Simulation summary

| compound | space group | theory | imaginary part of the interband dielectric function at 0.5 eV | imaginary part of the interband dielectric function at 0.75 eV | imaginary part of the interband dielectric function at 1 eV | imaginary part of the interband dielectric function at 1.25 eV | imaginary part of the interband dielectric function at 1.5 eV | imaginary part of the interband dielectric function at 2 eV |
|---|---|---|---|---|---|---|---|---|
| hexagonal Ba₂CaZn₆ intermetallic | P6/mmm, hexagonal | r2SCAN | 79 | 37 | 28 | 21 | 18 | 7.5 |